DFT results

Crystal, Case, Functional, Remark, Mean F-Ge ICOHP for added F bonded to 1 Ge [eV], ICOBI_avg (F–Ge) for added F with 1 F–Ge bonds
H-terminated Ge(111) (one H per top Ge atom) with 7.2 H per nm² replaced by F, surface area of 1.25 nm² per cell, r2SCAN+rVV10, from a provisional projection, -7.09, 0.70